First-principles data

PBEsol ΔSCF on r2SCAN+rVV10 geometries gives a surface Ir atom (bonded to 9 Ir, and to Cl and Hf of the adsorbate; 0.1 Å above the adsorbate-free surface's top heavy atom) beside the adsorbed product of the step HfCl4 → HfCl3* + Cl* on bare (111)-oriented iridium surface (adsorbed at a surface density of 0.98 × 10¹⁴ per cm²) (remark: its lab check passed, but had no case like this; the product may have lower forms) an Ir 4f7/2 core-level binding energy relative to E_F (calibrated against one experimental peak) of 60.48 eV and an Ir 4f7/2 core-level shift with respect to the substrate line of -0.33 eV.